Computed values

| Crystal | Space group | Theory | Result |
|---|---|---|---|
| La₂PtAgZn | P2₁/m | r2SCAN meta-GGA | density of states at the Fermi energy including spin-orbit interaction 0.72 per eV per atom |
| LaMgRh | Pnma | r2SCAN meta-GGA | abs. cross section per particle volume (small sphere in water, 400–700 nm) 15 μm²/μm³; abs. cross section per particle volume (small sphere in water, 700–1350 nm) 5.5 μm²/μm³ |